Computed values

cubic ScPdSb [F-43m], lattice parameters set to ScNiSb values by r²SCAN → compression modulus 189 GPa
rhombohedral Cr2AlVSe6 [R3] by MACE-MPA-0 (machine-learned potential) → compression modulus 52 GPa
trigonal Zn3SSeTe [P3m1] by SevenNet-l3i5 (machine-learned potential) → compression modulus 53 GPa
monoclinic ordered Hf0.25Zr0.75Si [Pm] by SevenNet-0 (machine-learned potential) → compression modulus 141 GPa